First-principles data

Calculations on a substitutional tungsten impurity at the bismuth site (W_{Bi}) (9-fold site) in Ca₅Bi₃O [Fmmm, No. 69] (1 out of 12) with PBEsol yield a lattice constant a of 11.57 Å, a lattice constant b of 11.67 Å, a lattice constant c of 14.60 Å, a mean distance from the doped site to its 9 nearest neighbours of 3.185 Å and a change in volume per atom of -1.082 %.
Calculations on a substitutional palladium impurity at the rhodium site (Pd_{Rh}) in V₄Rh₄Co [I4/mmm, No. 139] (1 out of 12) with r2SCAN yield a lattice constant a of 8.045 Å, a lattice constant c of 3.651 Å, a mean distance from the doped site to its 12 nearest neighbours of 2.647 Å and a change in volume per atom of 0.243 %.
With r2SCAN, we obtain for a substitutional sulfur impurity at the arsenic site (S_{As}) (site 5 of 6) in In₇As₆Sb [P1, No. 1] (1 out of 12) a lattice constant a of 4.387 Å, a lattice constant b of 9.751 Å, a lattice constant c of 10.71 Å, a mean distance from the doped site to its 4 nearest neighbours of 2.677 Å and a change in volume per atom of 0.378 %.
With r2SCAN, we obtain for a substitutional cobalt impurity at the platinum site (Co_{Pt}) in HfZr₂Pt₄Sb₄ [Fmm2, No. 42] (1 out of 12) a lattice constant a of 8.950 Å, a lattice constant b of 8.968 Å, a lattice constant c of 12.52 Å, a mean distance from the doped site to its 7 nearest neighbours of 2.607 Å and a change in volume per atom of -1.183 %.
With r2SCAN, we obtain for a substitutional aluminum impurity at the tin site (Al_{Sn}) in Ba₃LaSn₂O₉ [P-3m1, No. 164] (1 out of 4) a lattice constant a of 5.983 Å, a lattice constant c of 7.484 Å, a mean distance from the doped site to its 6 nearest neighbours of 1.937 Å and a change in volume per atom of -2.631 %.
Calculations on a substitutional copper impurity at the silicon site (Cu_{Si}) in cubic BaSi₂ (1 out of 32) with r2SCAN yield a lattice constant a of 6.732 Å, a mean distance from the doped site to its 3 nearest neighbours of 2.412 Å and a change in volume per atom of -0.228 %.
With r2SCAN, we obtain for TlMnVCl6 [P312] a lattice constant a of 6.393 Å, a lattice constant c of 7.045 Å, a density of 3.483 g/cm³, a mean distance to the nearest neighbour of 2.497 Å and a shortest distance between two atoms of 2.397 Å.
With r2SCAN, we obtain for a substitutional rhenium impurity at the molybdenum site (Re_{Mo}) (next to 8 Mo) in ordered W₀.₂₅Mo₀.₇₅ [Fm-3m, No. 225] (1 out of 24) a lattice constant a of 6.309 Å and a mean distance from the doped site to its 8 nearest neighbours of 2.726 Å.
With r2SCAN+D3(BJ), we obtain for a substitutional phosphorus impurity at the oxygen site (P_{O}) (site 4 of 4) in Na₂MgH₄S₂O₈ [P-1, No. 2] (1 out of 16) a lattice constant a of 5.166 Å, a lattice constant b of 5.824 Å, a lattice constant c of 7.790 Å, a mean distance from the doped site to its 3 nearest neighbours of 2.084 Å and a change in volume per atom of 8.278 %.
Calculations on a substitutional manganese impurity at the iron site (Mn_{Fe}) (site 1 of 3) in Fe₃Co₂Ni₃ [P3m1, No. 156] (16.7% Mn doping) with PBEsol yield a lattice constant a of 2.457 Å, a lattice constant c of 16.08 Å, a mean distance from the doped site to its 12 nearest neighbours of 2.431 Å and a change in volume per atom of -0.855 %.
Calculations on Pt₂NiIn₄ [R-3m, No. 166] with r2SCAN yield a lattice constant a of 4.247 Å, a lattice constant c of 27.37 Å, a density of 10.58 g/cm³, a mean distance to the nearest neighbour of 2.640 Å and a shortest distance between two atoms of 2.548 Å.
With r2SCAN, we obtain for InNiBi [F-43m, No. 216] a lattice constant a of 6.385 Å, a density of 9.761 g/cm³, a mean distance to the nearest neighbour of 2.765 Å and a shortest distance between two atoms of 2.765 Å.
Calculations on Bi₃SbTe₆ [P2₁/m, No. 11] with r2SCAN yield a lattice constant a of 13.17 Å, a lattice constant b of 4.375 Å and a lattice constant c of 13.61 Å.
Calculations on SrCa₂LaRu [P4/mmm, No. 123] with r2SCAN yield a lattice constant a of 5.895 Å and a lattice constant c of 5.214 Å.
With PBEsol, we obtain for a substitutional aluminum impurity at the silicon site (Al_{Si}) in Co₃Si [Fm-3m, No. 225] (1 out of 8) a lattice constant a of 5.518 Å, a mean distance from the doped site to its 8 nearest neighbours of 2.458 Å and a change in volume per atom of 0.589 %.
Calculations on a substitutional aluminum impurity at the zinc site (Al_{Zn}) in TaNi₆Zn [P-6m2, No. 187] (1 out of 6) with r2SCAN yield a lattice constant a of 5.097 Å, a lattice constant c of 4.093 Å, a mean distance from the doped site to its 12 nearest neighbours of 2.536 Å and a change in volume per atom of -0.034 %.
With r2SCAN, we obtain for a substitutional titanium impurity at the vanadium site (Ti_{V}) (4-fold site) in V₃C₂ [Cmcm, No. 63] (1 out of 18) a lattice constant a of 2.922 Å, a lattice constant b of 9.384 Å, a lattice constant c of 7.138 Å, a mean distance from the doped site to its 4 nearest neighbours of 2.049 Å and a change in volume per atom of 0.912 %.
With rVV10, we obtain for Mo₃VSe₃Te₅ [P3m1, No. 156] a lattice constant a of 3.516 Å and a lattice constant c of 27.46 Å.
With r2SCAN, we obtain for Ge substituting for Ga in MoMnFeGa [F-43m] (1 in 8) a lattice constant a of 5.814 Å, a mean distance from the doped site to its 8 nearest neighbours of 2.507 Å and a change in volume per atom of -0.102 %.
Calculations on a substitutional bromine impurity at the oxygen site (Br_{O}) in rutile GeO₂ (1 out of 16) with r2SCAN yield a lattice constant a of 4.707 Å, a lattice constant c of 2.917 Å, a mean distance from the doped site to its 3 nearest neighbours of 2.425 Å and a change in volume per atom of 15.01 %.
With r2SCAN, we obtain for a substitutional oxygen impurity at the carbon site (O_{C}) (site 1 of 2) in Nb₂TiC₃ [C2/m, No. 12] (1 out of 18) a lattice constant a of 5.430 Å, a lattice constant b of 9.414 Å, a lattice constant c of 5.436 Å, a mean distance from the doped site to its 6 nearest neighbours of 2.326 Å and a change in volume per atom of 0.135 %.
With r2SCAN, we obtain for SnSb₃ [Pmm2, No. 25] (remark: doubtful: the cell may not be fully relaxed) a lattice constant a of 4.313 Å, a lattice constant b of 6.179 Å and a lattice constant c of 4.441 Å.
With r2SCAN, we obtain for Ta₄InSnC₂ [Amm2, No. 38] a lattice constant a of 14.10 Å, a lattice constant b of 3.195 Å, a lattice constant c of 5.533 Å, a density of 13.07 g/cm³, a mean distance to the nearest neighbour of 2.386 Å and a mean distance from Sn to its 12 nearest neighbours of 3.079 Å.
Calculations on a substitutional hafnium impurity at the zirconium site (Hf_{Zr}) (site 1 of 2) in ordered Zr₂CTe₀.₅Se₀.₅ [P-6m2, No. 187] (1 out of 16) with r2SCAN yield a lattice constant a of 3.518 Å, a lattice constant c of 12.93 Å, a mean distance from the doped site to its 3 nearest neighbours of 2.311 Å and a change in volume per atom of -0.243 %.